DFT results

| crystal | space group | system | functional | remark | result | expt. |
|---|---|---|---|---|---|---|
| triclinic Cu<sub>2</sub>ZnSiTeS<sub>3</sub> | P1 | - | r2SCAN+rVV10 | - | ρ<sub>calc</sub> 4.70 g/cm3; energy above the convex hull of competing phases 46 meV/atom; cohesive energy per atom 3.82 eV per atom | - |
| orthorhombic HfMnP | Pnma | - | r²SCAN | - | modulus of elasticity in shear 119 GPa; Young modulus 292 GPa | - |
| triclinic BaGa<sub>2</sub>SiS<sub>6</sub> | P1 | without spin polarization | HSE | - | theoretical lowest direct bandgap 3.86 eV; ρ<sub>calc</sub> 3.52 g/cm3 | BaGa2SiS6 (trigonal, R3): band gap 3.75 eV, density 3.622 g/cm³ (calculated from lattice parameters, X-ray) |
| monoclinic copper ditelluride | C2/m | - | r2SCAN+rVV10 | - | modulus of elasticity in shear 25 GPa; Young modulus 65 GPa | - |
| MnFeP2 | P21/m | - | r²SCAN | - | average voltage vs. Li down to 0.05 V 0.73 V; Li storage capacity down to 0.05 V 931 mAh/g; ΔV/V<sub>0</sub> after Li uptake to a lower cutoff of 0.05 V 204 % | - |
| rhombohedral Fe<sub>4</sub>Pt | R-3m | double counting: fixed, bands: pbesol, kelvin: 600 | PBEsol+DMFT at 600 K with a fixed double counting | - | percentage of magnetic-ion-derived states at the poorer edge of the DMFT gap E<sub>g</sub>, reported as 0 if E<sub>g</sub> is zero or set by a wide band 0.00 %; DMFT lasting moment m averaged over the Fe sites 2.30 μB | - |
| Fe2MnGa | Immm | (112) surface | r²SCAN | - | surface energy σ 1.7 J m-2 | - |
| monoclinic monocalcium silicate | P2<sub>1</sub>/c | - | r²SCAN | - | bulk modulus B<sub>0</sub> 99 GPa | CaSiO3 (perovskite, Pm-3m): bulk modulus 246 GPa (third-order Birch-Murnaghan fit, X-ray diffraction compression) |
| rhombohedral Ca<sub>3</sub>MoO<sub>6</sub> (11-20) surface | R-3 | - | r²SCAN | may be polar | surface energy σ 1.8 J m-2 | - |
| orthorhombic LaMn<sub>4</sub>Si<sub>2</sub> | Cmmm | without spin polarization | r²SCAN | - | V/N 15 Å³ per atom | - |
| monoclinic Ca<sub>2</sub>Mg(BO<sub>3</sub>)<sub>2</sub> (11-2) surface | C2/m | - | r²SCAN | - | valence band maximum below the vacuum level 5.5 eV | - |
| monoclinic NdMg<sub>2</sub>FeO<sub>6</sub> | Pc | - | r²SCAN | 4f moments left out | net spin moment 0.0 μB per atom | - |
| Sc3CoC4 | Immm | (112) surface | r²SCAN | - | workfunction 3.3 eV | - |
| In2SbAs | P-4m2 | - | the RPA on the bulk modulus (on r2SCAN's orbitals) | - | bulk modulus K calculated within the RPA 53.2 GPa | - |
| L12 PdCu3 | Pm-3m | - | r²SCAN | - | modulus of elasticity in shear 52 GPa; Young modulus 142 GPa | - |
| monoclinic NiAlW<sub>2</sub>O<sub>8</sub> | P2 | - | r2SCAN+U | - | heat of formation -2.3 eV per atom | - |
| orthorhombic Th<sub>4</sub>CSe<sub>3</sub> | Cmmm | - | r²SCAN | - | heat of formation -1.5 eV per atom | - |
| orthorhombic Th<sub>2</sub>AlSi<sub>2</sub> | Immm | - | r²SCAN | - | bulk modulus B<sub>0</sub> 99 GPa | - |
| FeC2O4·2H2O | C2/c | - | r2SCAN+rVV10 | - | maximum local magnetic moment 3.45 μB; saturation magnetization 0.00 T; energy advantage of parallel spin alignment over the best alternative arrangement -5 meV per magnetic atom | - |
| triclinic MnFe<sub>4</sub>Ga (11-1) surface | P-1 | - | r²SCAN | - | surface energy σ 2.1 J m-2 | - |
| Ru2O5 | C2/c | (301) surface | r²SCAN | - | surface energy σ 1.1 J m-2 | - |
| tetragonal Zn<sub>3</sub>MnS<sub>4</sub> (114) surface | P-4m2 | - | r²SCAN | - | valence band maximum below the vacuum level 6.1 eV | - |
| orthorhombic SrCuO<sub>2</sub> | - | - | r2SCAN+DMFT at 600 K, paramagnetic | - | maximum instantaneous local moment along a single axis (DMFT) 0.92 μB; largest screened local moment along one axis from paramagnetic DMFT 0.80 μB | - |
| Ca2HfO4 | Pbam | - | r²SCAN | - | net spin moment 0.0 μB per atom | - |
| Au2I3Br | P-1 | - | HSE06, with r2SCAN's spin-orbit correction | - | theoretical absorber band gap in the cell 0.81 eV | - |
| tetragonal ferric antimonate | I4<sub>1</sub>md | - | r2SCAN+U | - | modulus of elasticity in shear 103 GPa; Young modulus 265 GPa | - |
| tetragonal Zr<sub>4</sub>IrGa | I422 | - | r²SCAN | - | net spin moment 0.0 μB per atom | - |
| triclinic CaAsP<sub>2</sub> (01-1) surface | P-1 | - | r²SCAN | - | workfunction 4.9 eV | - |
| cubic Cr<sub>3</sub>Pt | Pm-3n | - | r²SCAN | - | ρ<sub>calc</sub> 10.45 g/cm3; energy above the convex hull of competing phases 93 meV/atom; cohesive energy per atom 4.18 eV per atom; D(E<sub>F</sub>) 0.59 per eV per atom | - |
| PdSn4 | Ccce | - | GGA-PBEsol | - | line resistivity at 8 nm linewidth and 300 K (square cross-section) 40.6 micro-ohm cm | - |
| rhombohedral Zr<sub>3</sub>ON | R-3 | - | r²SCAN | - | net spin moment 0.0 μB per atom | - |
| hexagonal TiGa<sub>6</sub> (10-10) surface | P6<sub>3</sub>/mmc | - | r²SCAN | - | surface energy σ 0.8 J m-2 | - |